| Crystal | Symmetry | Case | Theory | Remark | Result |
|---|---|---|---|---|---|
| the reactant complex of the gas-phase reaction MoCl5 + Si(OCH3)(OSiH3)3 → Mo(CH3O)Cl4 + SiCl(OSiH3)3 | - | doublet; second reactant: a molecular model of a methoxy group; surface modeled: silica | PW6B95-D3(BJ)//ωB97X-D3(BJ) | not checked against measurements | enthalpy at 298 K relative to the separated reactants -73.5 kJ/mol |
| Langmuir–Hinshelwood step HCOOH* + Cl* → HCOO* + HCl* on the (110) surface of Mo precovered with 5.3 Cl per nm² | - | surface cell area 1.12 nm² | optB88-vdW//rev-vdW-DF2 | the same calculation in rev-vdW-DF2 missed its lab check on clean surfaces' barriers; the layer rearranges into a higher form than its reference, and a lower one may exist; only an estimate, as no saddle converged | activation barrier from the separately adsorbed reactants 0.95 eV |
| wurtzite AlN with 8.33% Lu on the cation sublattice | - | (0001) film, 0% biaxial strain, one Al44Lu4N48 SQS | r2SCAN+rVV10 | not checked against measurements | longitudinal sound speed along c at open circuit 9.41 km/s |
| α-quartz silica | - | scandium atom occupying a silicon lattice site (Sc_Si) | r2SCAN with HSE06 band edges + a polaron self-interaction correction | less sure for a partly filled d or f shell; the host's gap may be too narrow; this method missed its lab check | transition level above valence band (0/-1) 2.54 eV; transition level below conduction band (0/-1) 5.25 eV |
| a-In-Zn-O (cation ratio In:Zn = 1:3) | - | O atom (bonded to 3 In and 1 Zn; 2.74 Å from the defect) at an O vacancy holding two H (charge 0; as two H on metals; the missing O was bonded to 1 In and 3 Zn; nearest metals Zn at 2.1 Å, Zn at 2.1 Å, Zn at 2.3 Å, In at 2.3 Å and Zn at 3.2 Å) | r2SCAN | such values missed their lab check; a learned potential made the glass | quadrupole coupling C_Q of ¹⁷O 2.68 MHz; field-gradient asymmetry η 0.59 |
| monoclinic arsenic triselenide (As2Se3) | C2/m | copper interstitial defect (Cu_i) | r2SCAN+rVV10 | - | Bader charge of the Cu atom (defect charge +1) 0.40 e; Bader charge of the Cu atom (defect charge -1) 0.37 e |
| amorphous-phase AlOF | - | ligand transfer F* + AlCl(CH3)2 → Cl* + AlF(CH3)2, which hands Cl to a top Al atom (originally bonded to 4 F and 2 O), 1.39 nm² surface cell | transition-state theory on ωB97M-V//r2SCAN+rVV10 | r2SCAN+rVV10 missed its lab check on barriers; a higher saddle may lie on the way; a lower path may exist; one site of one small amorphous model; the barrier may be largely the molecule's release from another site; the products lie above the transition state; the starting site has a lower form | log10 of the rate of crossing the barrier in s⁻¹ (from the gas at 1 Torr, per free site, 350 °C) -1.4; log10 of the rate constant of crossing the barrier in s⁻¹ (from the adsorbed state, 150 °C) -7.7; log10 of the rate constant of crossing the barrier in s⁻¹ (from the adsorbed state, 250 °C) -3.9; log10 of the rate constant of crossing the barrier in s⁻¹ (from the adsorbed state, 350 °C) -1.4 |
| isolated neutral Tc–Pt diatomic system | - | lowest potential curve found, separated-atom asymptote set to zero | scalar-relativistic Hartree-Fock | not checked against measurements | interaction energy (0.9 Å apart) 413.2 eV; interaction energy (1 Å apart) 250.3 eV |
| a free-standing (111) film of 5 cation layers cut from monoclinic (P21/c) Hf0.5Zr0.5O2 | - | Hf and Zr in alternate planes, with 1 × (O replaced by 2 F) on each face per 49 Å² cell | r2SCAN+rVV10 | not checked against measurements | surface energy (mean of both faces, relative to the crystal and free HF and H2O at 0 K) 0.8 J/m²; energy relative to the bulk monoclinic (P21/c) phase and free HF and H2O at 0 K 254.6 meV per cation; energy change from the bare film (per O replaced by 2 F, taking up HF and giving off H2O, negative if favorable) -2.479 eV; magnitude of the difference between its faces' vacuum levels 0.03 eV; change in ionisation energy from the bare film (from the bulk band edge, mean of both faces) 0.69 eV |
| 4H-SiC | P63mc | vacancy of C next to a vacancy of C, on the hexagonal site of C and the quasi-cubic site of C, net spin 1 μB at charge +3 and 0 μB at charge +2 | HSE06 | the pair isn't bound at some charges; other motions may carry the capture; one vibration describes it poorly; such barriers missed their lab check, and real ones can be far lower | Marcus capture barrier (electron capture at charge +3) 1.76 eV |
| TaFCl⁺ → TaCl⁺ + F (gas phase) | - | - | ωB97M-V//ωB97X-D3(BJ) | not checked against measurements | dissociation energy at 0 K 6.21 eV |
| gaseous Se(SiMe3)Cl⁻ | - | doublet, anion of: chloro(trimethylsilyl)selenium | ωB97X-D3(BJ) | - | Se-Si distance 2.237 Å; Se-Cl distance 2.819 Å; Cl-Se-Si angle 83 degrees |
| Co occupying an interfacial Si site in the coincidence-matched Si-terminated CoSi2(111)/Ta-terminated WC-type TaN(0001) heterostructure | - | substituting on the most compressed Si site, one antisite atom per 0.86 nm², matched at 7:12 surface cells, rotated by 10.9°, TaN strained by -2.2% and -2.2% | r2SCAN | not checked against measurements; an idealized interface, with no sites tried inside the TaN | segregation energy from a substitutional site in bulk CoSi2 (negative if bound) 0.12 eV |
| InGaZnO4 (amorphous) | - | Ga atom (bonded to 4 O; 3.11 Å from the defect) at interstitial H (charge +1; as a hydroxyl; nearest metals In at 2.6 Å, Ga at 2.7 Å, Zn at 2.7 Å, Zn at 2.8 Å and Ga at 3.0 Å) | HSE06 on r2SCAN geometries | such values missed their lab check; a learned potential made the glass | quadrupole coupling C_Q of ⁷¹Ga -12.7 MHz |
| a-HfO2 (6.7 OH/nm²) | - | reaction O-H* + HfCp(NMe2)3 → O-Hf(C5H5)(NMe2)2* + HNMe2 (HfCp(NMe2)3 = (cyclopentadienyl)tris(dimethylamido)hafnium) at a full inhibitor layer of butyl(dimethylamino)dimethylsilane (bound by SiMe2(nBu)(NMe2) + H* → SiC6H15* + C2H7N; 2.5 per nm²), less one molecule per cell,, 10 Pa gas pressure, 1.19 nm² cell | transition-state theory on rev-vdW-DF2//r2SCAN+rVV10 | not checked against measurements; one patch of a glass that a learned potential made; with estimated vibrations | log10 of the net rate per site in s⁻¹, ignoring competing reactions (150 °C) -9.4; log10 of the net rate per site in s⁻¹, ignoring competing reactions (250 °C) -8.7; log10 of the net rate per site in s⁻¹, ignoring competing reactions (350 °C) -8.3 |
| an isolated pair of neutral Ta and Pt atoms | - | lowest electronic state found, classical scattering by the repulsive part of the potential, by centre-of-mass energy | scalar-relativistic PBE0 | not checked against measurements | momentum-transfer cross section (at 100 eV) 5.20 Å²; momentum-transfer cross section (at 300 eV) 3.57 Å²; momentum-transfer cross section (at 1000 eV) 2.17 Å²; momentum-transfer cross section (at 3000 eV) 1.29 Å² |